Ir(211) with adsorbed CHCC(O)CHC
functional: rev-vdW-DF2
minimum bond length from adsorbed-species carbon to surface iridium: 1.94 angstrom
d_max(C-C) within the adsorbate: 1.51 angstrom
largest C-H bond length inside the adsorbate: 1.10 angstrom
C–O bond length in the adsorbate: 1.22 angstrom

adsorbed CH2CHCHCCCH2 on Al/Ir-terminated IrAl(110)
functional: rev-vdW-DF2
minimum bond length from adsorbed-species carbon to surface iridium: 2.08 angstrom
minimum bond length from adsorbed-species carbon to surface aluminum: 2.27 angstrom
d_max(C-C) within the adsorbate: 1.49 angstrom